According to r2SCAN+rVV10, Ag2In2Te3S (space group C2) has a distance to the next valence band of 0.05 eV. According to r2SCAN, Li2HfO3 (lithium hafnium oxide) (space group C2/c, No. 15) has a distance to the next valence band of 0.07 eV. At the r2SCAN+rVV10 level, RbAc2PaS6 (rubidium actinium protactinium sulfide) (space group R3, No. 146) shows a distance to the next valence band of 0.11 eV. At the r2SCAN level, Li6Sr3Nb2O11 (lithium strontium niobium oxide) (space group Pmma, No. 51) shows a distance to the next valence band of 0.11 eV. At the r2SCAN level, BaAlGeH (space group P3m1) shows a distance to the next valence band of 0.00 eV. At the r2SCAN level, Ca2CuZn2P3 (space group P63/mmc) shows a distance to the next valence band of 0.00 eV. According to r2SCAN, Ba4CePd3O12 (barium cerium palladium oxide) (space group C2/m, No. 12) has a distance to the next valence band of 0.08 eV. At the r2SCAN level, CaLaGa3S7 (calcium lanthanum gallium sulfide) (space group P21, No. 4) shows a distance to the next valence band of 0.01 eV. At the r2SCAN+rVV10 level, Cs3Ca2I7 (cesium calcium iodide) (space group I4/mmm, No. 139) shows a distance to the next valence band of 0.00 eV. According to r2SCAN, AgNO3 (space group R-3c, No. 167) has a distance to the next valence band of 0.15 eV. According to r2SCAN+rVV10, RbMg3CdSb3 (rubidium magnesium cadmium antimonide) (space group Pmm2, No. 25) has a distance to the next valence band of 0.01 eV. According to r2SCAN+rVV10, Rb5PTe (space group P4/mmm, No. 123) has a distance to the next valence band of 0.36 eV.